First-principles data

amorphous InGaZnO_x (In/Ga/Zn molar ratio 1/4/1), Ga atom (bonded to 4 O; 3.96 Å from the defect) at an O vacancy (charge 0; the missing O was bonded to 2 Ga and 1 Zn; nearest metals Ga at 1.5 Å, Ga at 1.6 Å, Zn at 2.7 Å, Ga at 3.0 Å and Ga at 3.5 Å)
functional: DFT-r2SCAN
remark: such values missed their lab check; a learned potential made the glass
⁷¹Ga QCC (C_Q): 15.6 MHz
quadrupolar asymmetry parameter η_Q: 0.70

amorphous indium-gallium oxide (1:5 In:Ga), Ga atom (bonded to 6 O; to 5 O without the defect; 3.27 Å from the defect) at an O vacancy holding one H (charge -1; as H on metal; the missing O was bonded to 3 Ga; nearest metals Ga at 1.9 Å, Ga at 2.1 Å, Ga at 2.2 Å, Ga at 3.2 Å and Ga at 3.3 Å)
functional: LAK on r2SCAN geometries
remark: such values missed their lab check; a learned potential made the glass; metals trap two of the electrons, and in HSE06 such forms are almost never as stable as charge +1
⁷¹Ga QCC (C_Q): -14.7 MHz

glassy Ga2O3, Ga atom (bonded to 5 O; 3.52 Å from the defect) at an O vacancy with one H 3.0 Å away (charge -1; as H on metal; the missing O was bonded to 3 Ga; the metals nearest to the vacant site are Ga at 1.0 Å, Ga at 1.8 Å, Ga at 2.5 Å, Ga at 3.0 Å and Ga at 3.2 Å)
functional: DFT-r2SCAN
remark: such values missed their lab check; a learned potential made the glass; metals trap two of the electrons; includes a lasting rearrangement of the glass
⁷¹Ga QCC (C_Q): -22.3 MHz
quadrupolar asymmetry parameter η_Q: 0.20

amorphous Ga-Zn oxide (Ga:Zn = 5:1), Ga atom (bonded to 4 O at 1.84 to 1.87 Å), defect-free, quenched sample 8
functional: DFT-r2SCAN
remark: such values missed their lab check; a learned potential made the glass
⁷¹Ga QCC (C_Q): 16.2 MHz
quadrupolar asymmetry parameter η_Q: 0.35

amorphous InGaZnO_x (In/Ga/Zn molar ratio 2/3/1), Ga atom (with a share of the trapped electrons; neighbours O at 1.87, 1.92 and 1.96 Å; nearest metal In at 3.07 Å; 1.59 Å from the defect) at an O vacancy (charge 0; the missing O was bonded to 2 In and 2 Ga; nearest metals Ga at 1.6 Å, In at 2.0 Å, In at 2.2 Å, Ga at 2.2 Å and Zn at 3.5 Å)
functional: HSE06 on r2SCAN geometries
remark: such values missed their lab check; a learned potential made the glass
⁷¹Ga QCC (C_Q): 7.9 MHz
quadrupolar asymmetry parameter η_Q: 0.63

amorphous Ga-Zn oxide (Ga:Zn = 2:1), Ga atom (bonded to 4 O; 3.95 Å from the defect) at interstitial H (charge -1; as a hydroxyl; nearest metals Ga at 2.5 Å, Ga at 2.7 Å, Ga at 3.1 Å, Ga at 3.3 Å and Ga at 3.3 Å)
functional: HSE06 on r2SCAN geometries
remark: such values missed their lab check; a learned potential made the glass; metals trap two of the electrons; includes a lasting rearrangement of the glass; the sign means little, as η is near 1
⁷¹Ga QCC (C_Q): -16.2 MHz

amorphous Ga-Zn oxide (Ga:Zn = 1:2), Ga atom (bonded to 4 O; 3.72 Å from the defect) at an O vacancy (charge 0; the missing O was bonded to 4 Zn; nearest metals Zn at 1.4 Å, Zn at 1.4 Å, Zn at 1.7 Å, Zn at 3.1 Å and Zn at 3.4 Å)
functional: LAK on r2SCAN geometries
remark: such values missed their lab check; a learned potential made the glass
⁷¹Ga QCC (C_Q): 19.2 MHz

amorphous indium-gallium oxide (2:1 In:Ga), Ga atom (bonded to 5 O; 3.55 Å from the defect) at an O vacancy holding two H (charge 0; as two H on metals; the missing O was bonded to 2 In and 1 Ga; nearest metals Ga at 1.9 Å, In at 2.0 Å, In at 2.1 Å, In at 3.4 Å and In at 3.8 Å)
functional: HSE06 on r2SCAN geometries
remark: such values missed their lab check; a learned potential made the glass; the structure isn't a minimum in HSE06; includes a lasting rearrangement of the glass
⁷¹Ga QCC (C_Q): -9.3 MHz

amorphous gallium-zinc oxide (1:1 Ga:Zn), Ga atom (bonded to 4 O; 3.40 Å from the defect) at an O vacancy with one H 2.8 Å away (charge -1; as H on metal; the missing O was bonded to 2 Ga and 1 Zn; the metals nearest to the vacant site are Ga at 1.5 Å, Zn at 1.9 Å, Ga at 2.1 Å, Zn at 3.3 Å and Ga at 3.4 Å)
functional: HSE06 on r2SCAN geometries
remark: such values missed their lab check; a learned potential made the glass; metals trap two of the electrons
⁷¹Ga QCC (C_Q): -16.4 MHz

amorphous In-Ga oxide (In:Ga = 1:2), Ga atom (bonded to 5 O at 1.85 to 2.08 Å), defect-free, quenched sample 4
functional: DFT-r2SCAN
remark: such values missed their lab check; a learned potential made the glass
⁷¹Ga QCC (C_Q): -11.4 MHz
quadrupolar asymmetry parameter η_Q: 0.60